{"compound": "a-InGaZnO4 obtained at a quenching rate of 270 K ps⁻¹", "system": "O atom (bonded to 1 Ga and 3 Zn; 2.44 Å from the defect) at interstitial H (charge +1; as a hydroxyl; nearest metals Zn at 2.3 Å, Zn at 2.6 Å, In at 2.7 Å, Ga at 2.7 Å and Zn at 2.7 Å)", "method": "r2SCAN", "remark": "not checked against measurements; a learned potential made the glass; without the cell's charged background, about 0.2 eV higher per unit of positive charge; with the core hole its sign may differ", "initial-state oxygen 1s core-electron binding energy minus its mean value in the film without defects [eV]": -0.06, "initial-state O 1s core-level binding energy shift relative to the same atom in the defect-free structure [eV]": -0.22}
{"compound": "amorphous indium-zinc oxide (1:5 In:Zn)", "system": "O atom (bonded to 3 Zn; to 4 Zn without the defect; 3.76 Å from the defect) at an O vacancy holding one H (charge +1; as H on metal; the missing O was bonded to 1 In and 3 Zn; nearest metals In at 2.0 Å, Zn at 2.1 Å, Zn at 2.3 Å, Zn at 3.1 Å and Zn at 3.2 Å)", "method": "r2SCAN", "remark": "not checked against measurements; a learned potential made the glass; without the cell's charged background, about 0.2 eV higher per unit of positive charge; with the core hole its sign may differ", "initial-state oxygen 1s core-electron binding energy minus its mean value in the film without defects [eV]": -0.27, "initial-state O 1s core-level binding energy shift relative to the same atom in the defect-free structure [eV]": -0.43}
{"compound": "amorphous indium-gallium oxide (1:5 In:Ga)", "system": "O atom (bonded to 3 Ga; 3.23 Å from the defect) at an O vacancy (charge +2; the missing O was bonded to 1 In and 2 Ga; nearest metals Ga at 1.9 Å, In at 2.2 Å, Ga at 2.3 Å, Ga at 3.2 Å and Ga at 3.3 Å)", "method": "r2SCAN", "remark": "not checked against measurements; a learned potential made the glass; without the cell's charged background, about 0.2 eV higher per unit of positive charge; with the core hole its sign may differ", "initial-state oxygen 1s core-electron binding energy minus its mean value in the film without defects [eV]": -0.10, "initial-state O 1s core-level binding energy shift relative to the same atom in the defect-free structure [eV]": -0.06}
{"compound": "amorphous multicomponent oxide with In, Ga and Zn cations in a mole ratio of 3:2:1", "system": "O atom (bonded to 2 In and 2 Ga; 2.74 Å from the defect) at interstitial H (charge +1; as a hydroxyl; nearest metals Ga at 2.4 Å, Ga at 2.6 Å, Ga at 2.6 Å, In at 2.6 Å and In at 2.9 Å)", "method": "r2SCAN", "remark": "not checked against measurements; a learned potential made the glass; without the cell's charged background, about 0.2 eV higher per unit of positive charge; with the core hole its sign may differ", "initial-state oxygen 1s core-electron binding energy minus its mean value in the film without defects [eV]": 0.59, "initial-state O 1s core-level binding energy shift relative to the same atom in the defect-free structure [eV]": 0.20}
{"compound": "amorphous In-Zn oxide (In:Zn = 1:3)", "system": "O atom (bonded to 3 In and 1 Zn; 3.72 Å from the defect) at an O vacancy (charge 0; the missing O was bonded to 1 In and 3 Zn; nearest metals In at 1.7 Å, Zn at 1.8 Å, Zn at 2.1 Å, Zn at 2.5 Å and In at 3.3 Å)", "method": "r2SCAN", "remark": "not checked against measurements; a learned potential made the glass; it may ionize in a larger cell; with the core hole its sign may differ", "initial-state oxygen 1s core-electron binding energy minus its mean value in the film without defects [eV]": -0.41, "initial-state O 1s core-level binding energy shift relative to the same atom in the defect-free structure [eV]": -0.05}
{"compound": "amorphous gallium-zinc oxide (1:5 Ga:Zn)", "system": "O atom (bonded to 1 Ga and 3 Zn; 3.78 Å from the defect) at an O vacancy holding one H (charge -1; as H on metal; the missing O was bonded to 1 Ga and 3 Zn; nearest metals Ga at 1.6 Å, Zn at 1.8 Å, Zn at 2.1 Å, Zn at 2.7 Å and Ga at 3.2 Å)", "method": "r2SCAN", "remark": "not checked against measurements; a learned potential made the glass; metals trap two of the electrons, and in HSE06 such forms are almost never as stable as charge +1; without the cell's charged background, about 0.2 eV higher per unit of positive charge; with the core hole its sign may differ", "initial-state oxygen 1s core-electron binding energy minus its mean value in the film without defects [eV]": 0.07, "initial-state O 1s core-level binding energy shift relative to the same atom in the defect-free structure [eV]": -0.44}
{"compound": "amorphous indium-zinc oxide (2:1 In:Zn)", "system": "O atom (bonded to 3 In; 3.15 Å from the defect) at an O vacancy holding one H (charge -1; as H on metal; the missing O was bonded to 3 In; nearest metals In at 1.7 Å, In at 1.9 Å, In at 2.2 Å, In at 3.3 Å and In at 3.7 Å)", "method": "r2SCAN", "remark": "not checked against measurements; a learned potential made the glass; it may ionize in a larger cell; metals trap two of the electrons, and in HSE06 such forms are almost never as stable as charge +1; without the cell's charged background, about 0.2 eV higher per unit of positive charge; with the core hole its sign may differ", "initial-state oxygen 1s core-electron binding energy minus its mean value in the film without defects [eV]": -0.35, "initial-state O 1s core-level binding energy shift relative to the same atom in the defect-free structure [eV]": -0.19}
{"compound": "amorphous multicomponent oxide with In, Ga and Zn cations in a mole ratio of 4:2:3", "system": "O atom (bonded to 2 In and 1 Ga; 2.74 Å from the defect) at an O vacancy with one H 3.4 Å away (charge -1; as H on metal; the missing O was bonded to 1 In, 1 Ga and 2 Zn; the metals nearest to the vacant site are In at 1.4 Å, In at 2.1 Å, In at 2.1 Å, Zn at 3.0 Å and Ga at 3.4 Å)", "method": "r2SCAN", "remark": "not checked against measurements; a learned potential made the glass; metals trap two of the electrons, and in HSE06 such forms are almost never as stable as charge +1; without the cell's charged background, about 0.2 eV higher per unit of positive charge; with the core hole its sign may differ", "initial-state oxygen 1s core-electron binding energy minus its mean value in the film without defects [eV]": -0.18, "initial-state O 1s core-level binding energy shift relative to the same atom in the defect-free structure [eV]": -0.17}
{"compound": "amorphous multicomponent oxide with In, Ga and Zn cations in a mole ratio of 5:1:6", "system": "O atom (neighbours Zn at 1.95 Å (which has 4 O), Zn at 1.98 Å (4 O), In at 2.13 Å (5 O), Zn at 2.21 Å (4 O); 2.35 Å from the defect) at an O vacancy (charge +2; the missing O was bonded to 2 In and 2 Zn; nearest metals In at 2.2 Å, Zn at 2.5 Å, Zn at 2.5 Å, Zn at 2.9 Å and Zn at 3.2 Å)", "method": "r2SCAN", "remark": "not checked against measurements; a learned potential made the glass; includes a lasting rearrangement of the glass; without the cell's charged background, about 0.2 eV higher per unit of positive charge; with the core hole its sign may differ", "initial-state oxygen 1s core-electron binding energy minus its mean value in the film without defects [eV]": 0.96, "initial-state O 1s core-level binding energy shift relative to the same atom in the defect-free structure [eV]": 0.53}
{"compound": "amorphous In-Zn oxide (In:Zn = 1:1)", "system": "O atom (bonded to 1 In and 2 Zn; 2.96 Å from the defect) at an O vacancy (charge +2; the missing O was bonded to 4 In; nearest metals In at 2.6 Å, In at 2.7 Å, In at 2.7 Å, In at 2.8 Å and Zn at 3.4 Å)", "method": "r2SCAN", "remark": "not checked against measurements; a learned potential made the glass; includes a lasting rearrangement of the glass; without the cell's charged background, about 0.2 eV higher per unit of positive charge; with the core hole its sign may differ", "initial-state oxygen 1s core-electron binding energy minus its mean value in the film without defects [eV]": 0.26, "initial-state O 1s core-level binding energy shift relative to the same atom in the defect-free structure [eV]": 0.32}
{"compound": "amorphous gallium-zinc oxide (1:1 Ga:Zn)", "system": "O atom (bonded to 2 Ga and 1 Zn; 3.11 Å from the defect) at interstitial H (charge +1; as a hydroxyl; nearest metals Zn at 2.4 Å, Zn at 2.4 Å, Zn at 2.6 Å, Ga at 2.7 Å and Zn at 2.7 Å)", "method": "r2SCAN", "remark": "not checked against measurements; a learned potential made the glass; includes a lasting rearrangement of the glass; without the cell's charged background, about 0.2 eV higher per unit of positive charge; with the core hole its sign may differ", "initial-state oxygen 1s core-electron binding energy minus its mean value in the film without defects [eV]": -0.26, "initial-state O 1s core-level binding energy shift relative to the same atom in the defect-free structure [eV]": -0.06}
{"compound": "amorphous In-Ga-Zn oxide (In:Ga:Zn = 2:3:1)", "system": "O atom (bonded to 2 In and 1 Ga; 2.01 Å from the defect) at interstitial H (charge +1; as a hydroxyl; nearest metals Ga at 2.3 Å, Ga at 2.6 Å, In at 2.6 Å, In at 3.0 Å and Ga at 3.0 Å)", "method": "r2SCAN", "remark": "not checked against measurements; a learned potential made the glass; without the cell's charged background, about 0.2 eV higher per unit of positive charge; with the core hole its sign may differ", "initial-state oxygen 1s core-electron binding energy minus its mean value in the film without defects [eV]": 0.20, "initial-state O 1s core-level binding energy shift relative to the same atom in the defect-free structure [eV]": 0.19}
{"compound": "amorphous multicomponent oxide with In, Ga and Zn cations in a mole ratio of 3:1:1", "system": "O atom (bonded to 3 In and 1 Ga; to 2 In and 1 Ga without the defect; 2.93 Å from the defect) at an O vacancy holding one H (charge +1; as H on metal; the missing O was bonded to 2 In, 1 Ga and 1 Zn; nearest metals Ga at 1.7 Å, In at 2.2 Å, In at 2.3 Å, Zn at 2.7 Å and Ga at 3.2 Å)", "method": "r2SCAN", "remark": "not checked against measurements; a learned potential made the glass; includes a lasting rearrangement of the glass; without the cell's charged background, about 0.2 eV higher per unit of positive charge; with the core hole its sign may differ", "initial-state oxygen 1s core-electron binding energy minus its mean value in the film without defects [eV]": 0.42, "initial-state O 1s core-level binding energy shift relative to the same atom in the defect-free structure [eV]": -0.12}
{"compound": "amorphous multicomponent oxide with In, Ga and Zn cations in a mole ratio of 5:1:3", "system": "O atom (bonded to 3 In and 1 Zn; 2.40 Å from the defect) at interstitial H (charge -1; as H on metal; nearest metals In at 1.8 Å, In at 2.0 Å, Zn at 2.5 Å, Zn at 2.7 Å and In at 2.9 Å)", "method": "r2SCAN", "remark": "not checked against measurements; a learned potential made the glass; usually not the lowest form at this charge; without the cell's charged background, about 0.2 eV higher per unit of positive charge; with the core hole its sign may differ", "initial-state oxygen 1s core-electron binding energy minus its mean value in the film without defects [eV]": -0.15, "initial-state O 1s core-level binding energy shift relative to the same atom in the defect-free structure [eV]": -0.36}
{"compound": "amorphous multicomponent oxide with In, Ga and Zn cations in a mole ratio of 1:1:2", "system": "O atom (bonded to 2 Ga and 1 Zn; 2.84 Å from the defect) at interstitial H (charge +1; as a hydroxyl; nearest metals Zn at 2.5 Å, Zn at 2.5 Å, In at 2.7 Å, In at 2.7 Å and In at 2.7 Å)", "method": "r2SCAN", "remark": "not checked against measurements; a learned potential made the glass; includes a lasting rearrangement of the glass; without the cell's charged background, about 0.2 eV higher per unit of positive charge; with the core hole its sign may differ", "initial-state oxygen 1s core-electron binding energy minus its mean value in the film without defects [eV]": -0.60, "initial-state O 1s core-level binding energy shift relative to the same atom in the defect-free structure [eV]": -0.30}
{"compound": "amorphous indium-gallium oxide (1:2 In:Ga)", "system": "O atom (bonded to 1 In and 2 Ga; 2.58 Å from the defect) at an O vacancy with one H 2.3 Å away (charge -1; as H on metal; the missing O was bonded to 1 In and 3 Ga; the metals nearest to the vacant site are Ga at 1.6 Å, Ga at 1.7 Å, Ga at 2.3 Å, In at 2.7 Å and Ga at 3.3 Å)", "method": "r2SCAN", "remark": "not checked against measurements; a learned potential made the glass; metals trap two of the electrons, and in HSE06 such forms are almost never as stable as charge +1; without the cell's charged background, about 0.2 eV higher per unit of positive charge; with the core hole its sign may differ", "initial-state oxygen 1s core-electron binding energy minus its mean value in the film without defects [eV]": -0.10, "initial-state O 1s core-level binding energy shift relative to the same atom in the defect-free structure [eV]": -0.16}
{"compound": "amorphous Ga-Zn oxide (Ga:Zn = 5:1)", "system": "O atom (bonded to 2 Ga and 1 Zn; 3.08 Å from the defect) at interstitial H (charge -1; as a hydroxyl; nearest metals Ga at 2.3 Å, Ga at 2.4 Å, Ga at 2.6 Å, Ga at 2.7 Å and Zn at 3.1 Å)", "method": "r2SCAN", "remark": "not checked against measurements; a learned potential made the glass; metals trap two of the electrons; without the cell's charged background, about 0.2 eV higher per unit of positive charge; with the core hole its sign may differ", "initial-state oxygen 1s core-electron binding energy minus its mean value in the film without defects [eV]": -0.01, "initial-state O 1s core-level binding energy shift relative to the same atom in the defect-free structure [eV]": 0.01}
{"compound": "amorphous multicomponent oxide with In, Ga and Zn cations in a mole ratio of 1:3:6", "system": "O atom (bonded to 1 In, 2 Ga and 1 Zn; 3.63 Å from the defect) at interstitial H (charge -1; as H on metal; nearest metals Zn at 1.7 Å, Zn at 1.7 Å, Ga at 2.9 Å, Zn at 3.1 Å and Ga at 3.4 Å)", "method": "r2SCAN", "remark": "not checked against measurements; a learned potential made the glass; usually not the lowest form at this charge; without the cell's charged background, about 0.2 eV higher per unit of positive charge; with the core hole its sign may differ", "initial-state oxygen 1s core-electron binding energy minus its mean value in the film without defects [eV]": 0.36, "initial-state O 1s core-level binding energy shift relative to the same atom in the defect-free structure [eV]": 0.17}
{"compound": "amorphous multicomponent oxide with In, Ga and Zn cations in a mole ratio of 1:3:2", "system": "O atom (bonded to 2 Ga and 1 Zn; 2.81 Å from the defect) at interstitial H (charge -1; as H on metal; nearest metals Ga at 1.6 Å, Zn at 2.3 Å, Zn at 2.4 Å, Ga at 2.7 Å and Zn at 3.1 Å)", "method": "r2SCAN", "remark": "not checked against measurements; a learned potential made the glass; usually not the lowest form at this charge; without the cell's charged background, about 0.2 eV higher per unit of positive charge; with the core hole its sign may differ", "initial-state oxygen 1s core-electron binding energy minus its mean value in the film without defects [eV]": -0.11, "initial-state O 1s core-level binding energy shift relative to the same atom in the defect-free structure [eV]": -0.24}
{"compound": "amorphous gallium-zinc oxide (2:1 Ga:Zn)", "system": "O atom (bonded to 2 Ga and 2 Zn; 3.70 Å from the defect) at interstitial H (charge +1; as a hydroxyl; nearest metals Ga at 2.3 Å, Zn at 2.4 Å, Ga at 2.5 Å, Ga at 2.5 Å and Zn at 2.6 Å)", "method": "r2SCAN", "remark": "not checked against measurements; a learned potential made the glass; without the cell's charged background, about 0.2 eV higher per unit of positive charge; with the core hole its sign may differ", "initial-state oxygen 1s core-electron binding energy minus its mean value in the film without defects [eV]": 1.24, "initial-state O 1s core-level binding energy shift relative to the same atom in the defect-free structure [eV]": 0.22}
{"compound": "amorphous indium-gallium oxide (1:1 In:Ga)", "system": "O atom (bonded to 2 In and 1 Ga; 3.99 Å from the defect) at interstitial H (charge +1; as a hydroxyl; nearest metals Ga at 2.4 Å, In at 2.6 Å, In at 2.6 Å, In at 2.7 Å and In at 2.9 Å)", "method": "r2SCAN", "remark": "not checked against measurements; a learned potential made the glass; without the cell's charged background, about 0.2 eV higher per unit of positive charge; with the core hole its sign may differ", "initial-state oxygen 1s core-electron binding energy minus its mean value in the film without defects [eV]": -0.35, "initial-state O 1s core-level binding energy shift relative to the same atom in the defect-free structure [eV]": 0.08}
{"compound": "amorphous In-Ga-Zn oxide (In:Ga:Zn = 2:1:2)", "system": "O atom (bonded to 1 In and 2 Ga; 3.64 Å from the defect) at interstitial H (charge +1; as a hydroxyl; nearest metals In at 2.6 Å, Zn at 2.7 Å, In at 2.7 Å, Ga at 2.7 Å and In at 3.0 Å)", "method": "r2SCAN", "remark": "not checked against measurements; a learned potential made the glass; without the cell's charged background, about 0.2 eV higher per unit of positive charge; with the core hole its sign may differ", "initial-state oxygen 1s core-electron binding energy minus its mean value in the film without defects [eV]": 0.23, "initial-state O 1s core-level binding energy shift relative to the same atom in the defect-free structure [eV]": -0.01}
{"compound": "amorphous In-Ga-Zn oxide (In:Ga:Zn = 3:1:2)", "system": "O atom (bonded to 2 Ga and 2 Zn; to 2 Ga and 1 Zn without the defect; 3.21 Å from the defect) at an O vacancy with one H 2.8 Å away (charge -1; as H on metal; the missing O was bonded to 2 In, 1 Ga and 1 Zn; the metals nearest to the vacant site are In at 1.5 Å, In at 2.1 Å, Zn at 2.2 Å, Ga at 2.2 Å and Ga at 3.4 Å)", "method": "r2SCAN", "remark": "not checked against measurements; a learned potential made the glass; metals trap two of the electrons, and in HSE06 such forms are almost never as stable as charge +1; without the cell's charged background, about 0.2 eV higher per unit of positive charge; with the core hole its sign may differ", "initial-state oxygen 1s core-electron binding energy minus its mean value in the film without defects [eV]": 0.23, "initial-state O 1s core-level binding energy shift relative to the same atom in the defect-free structure [eV]": 0.08}
{"compound": "amorphous In-Zn oxide (In:Zn = 5:1)", "system": "O atom (bonded to 2 In and 1 Zn; 2.87 Å from the defect) at interstitial H (charge -1; as H on metal; nearest metals Zn at 1.7 Å, In at 2.0 Å, Zn at 2.5 Å, Zn at 3.2 Å and In at 3.3 Å)", "method": "r2SCAN", "remark": "not checked against measurements; a learned potential made the glass; usually not the lowest form at this charge; without the cell's charged background, about 0.2 eV higher per unit of positive charge; with the core hole its sign may differ", "initial-state oxygen 1s core-electron binding energy minus its mean value in the film without defects [eV]": -0.62, "initial-state O 1s core-level binding energy shift relative to the same atom in the defect-free structure [eV]": 0.03}